DFT results

compound  space group  theory  remark  result
Hf2ZrSe5S  Cm, no. 8  mBEEF  -  harmonic mean of the directional hole effective masses 0.923 m₀; Hf2ZrS6–Hf2ZrSe6 mixing energy (Cm endmembers as reference) 1.404 meV atom⁻¹
InSbSTe2  C2/m, no. 12  r2SCAN+D4  doubtful  harmonic mean of the directional hole effective masses 0.657 m₀
barium lead oxide (BaPb2O3)  Immm, no. 71  HLE17  -  harmonic mean of the directional hole effective masses 0.525 m₀
CdI2Cl  C2, no. 5  DFT-r2SCAN  doubtful: it relaxed to a cell whose proportions differ from the given one's by over 8%  harmonic mean of the directional hole effective masses 1.085 m₀; highest zone-center phonon frequency of the computed cell 238.7 cm^-1
Cs2Li4AsSb  Pmm2  HSEsol+SOC  doubtful  harmonic mean of the directional hole effective masses 0.386 m₀
lead tin mercury sulfide (Pb2Sn2HgS5)  Cm, no. 8  DFT-r2SCAN  doubtful  harmonic mean of the directional hole effective masses 0.646 m₀
Ti2N2O  I4/mmm, no. 139  DFT (LDA)  doubtful  harmonic mean of the directional hole effective masses 0.506 m₀
lanthanum gallium selenide (LaGaSe2)  P2_1, no. 4  AM05  -  harmonic mean of the directional hole effective masses 0.434 m₀